First-principles data

| Compound | Symmetry | Functional | Result |
|---|---|---|---|
| CoMnS2 | P-4m2, #115 | r²SCAN+rVV10 | nearest-neighbour bond length d(Co–S) 2.33 Å; nearest-neighbour bond length d(Mn–S) 2.33 Å |
| Ag2V2O7 | C2/m | r²SCAN | nearest-neighbour bond length d(V–O) 1.68 Å; nearest-neighbour bond length d(Ag–O) 2.12 Å |
| NaCaPuBr6 | P-31c, #163 | r²SCAN+rVV10 | nearest-neighbour bond length d(Pu–Br) 2.87 Å; nearest-neighbour bond length d(Ca–Br) 2.88 Å; nearest-neighbour bond length d(Na–Br) 2.98 Å |
| CaScHfIr2 | I-4m2, #119 | r²SCAN | smallest iridium–iridium separation d_min 2.57 Å; nearest-neighbour bond length d(Hf–Ir) 2.68 Å; nearest-neighbour bond length d(Sc–Ir) 2.68 Å; nearest-neighbour bond length d(Ca–Ir) 3.35 Å |
| BaPt2In | P63/mmc | r²SCAN | nearest-neighbour bond length d(Pt–In) 2.72 Å; nearest-neighbour bond length d(Ba–Pt) 3.22 Å |
| TiV5W4 | P4/mmm, #123 | r²SCAN | nearest-neighbour bond length d(V–W) 2.62 Å; nearest-neighbour bond length d(Ti–V) 2.74 Å |
| La2NiB10 | Pbam, #55 | r²SCAN | smallest boron–boron separation d_min 1.70 Å; nearest-neighbour bond length d(Ni–B) 2.13 Å; nearest-neighbour bond length d(La–B) 2.92 Å |
| Cs2RhCl4F2 | C2/m, #12 | r²SCAN+rVV10 | nearest-neighbour bond length d(Rh–F) 1.92 Å; nearest-neighbour bond length d(Rh–Cl) 2.32 Å; nearest-neighbour bond length d(Cs–F) 3.13 Å |
| C8H22I6N2Pb | P21/c, #14 | r²SCAN+rVV10 | nearest-neighbour bond length d(N–H) 1.03 Å; nearest-neighbour bond length d(H–C) 1.09 Å; nearest-neighbour bond length d(C–I) 2.17 Å; nearest-neighbour bond length d(H–I) 2.55 Å; nearest-neighbour bond length d(Pb–I) 3.19 Å |
| Rb2KCdCl5 | Immm, #71 | r²SCAN+rVV10 | nearest-neighbour bond length d(Cd–Cl) 2.52 Å; nearest-neighbour bond length d(Rb–Cl) 3.18 Å; nearest-neighbour bond length d(K–Cl) 3.63 Å |
| LaNi2Sb2 | C2/m, #12 | r²SCAN | nearest-neighbour bond length d(Ni–Sb) 2.50 Å; nearest-neighbour bond length d(La–Ni) 3.27 Å |
| C14H9Cl2NO5 | P-1, #2 | r²SCAN+rVV10 | nearest-neighbour bond length d(C–H) 1.08 Å; nearest-neighbour bond length d(C–O) 1.21 Å; nearest-neighbour bond length d(O–N) 1.23 Å; smallest carbon–carbon separation d_min 1.38 Å; nearest-neighbour bond length d(C–Cl) 1.72 Å |
| Na3Cr2ZrS6 | C2/m, #12 | r²SCAN | nearest-neighbour bond length d(Cr–S) 2.46 Å; nearest-neighbour bond length d(Zr–S) 2.55 Å; nearest-neighbour bond length d(Na–S) 2.79 Å |
| CeAm2N3 | Immm, #71 | r²SCAN | nearest-neighbour bond length d(Ce–N) 2.49 Å; nearest-neighbour bond length d(Am–N) 2.52 Å |
| ZrPd2Si2 | I4/mmm, #139 | r²SCAN | smallest silicon–silicon separation d_min 2.28 Å; nearest-neighbour bond length d(Pd–Si) 2.42 Å; nearest-neighbour bond length d(Zr–Si) 3.01 Å |
| Ni4Co2PdSe12 | C2/m, #12 | r²SCAN+rVV10 | nearest-neighbour bond length d(Co–Se) 2.32 Å; nearest-neighbour bond length d(Ni–Se) 2.32 Å; nearest-neighbour bond length d(Pd–Se) 2.45 Å |